DFT results

Task: estimate the PBEsol result for half-Heusler ZrPdGe in F-43m (remark: without LO-TO splitting).
Answer: highest zone-center phonon 219 cm⁻¹

Q: What does HSE06 give for Ta2V3Al in R-3m, #166?
A: The volume is 14.9 Å³ per atom.

Task: estimate the PBEsol result for Y3RuZn2 in P4/mmm, #123.
Answer: volume 20.9 Å³ per atom

Q: What does HSE06 give for CaCu2SiSe2Te2 in C2, #5?
A: The formation energy is -0.66 eV per atom.

Task: estimate the PBEsol result for Ba4P2FBr in P2/m, #10 (remark: without LO-TO splitting).
Answer: highest zone-center phonon 238 cm⁻¹

Q: What does PET-OMat-S+D3(BJ) (machine-learned potential) give for MgBe3Se4 in P63mc, #186?
A: The shear modulus (Hill average) is 32.43 GPa, the Young's modulus (Hill average) is 84.22 GPa, the elastic constant C11 is 111.8 GPa, the elastic constant C12 is 49.12 GPa, the elastic constant C13 is 41.80 GPa and the elastic constant C33 is 138.6 GPa.

Task: estimate the GW (G0W0 from HSE06) result for Mg3Ga2O6 in R3m, #160 (under biaxial strain of -2.4% in the (0001) plane, other dimensions fixed).
Answer: calculated band gap 5.62 eV

Task: estimate the r2SCAN+D3(BJ) result for 1T-hafnium disulphide (-4.5% uniaxial deformation along [11-20]).
Answer: volume 21.5 Å³ per atom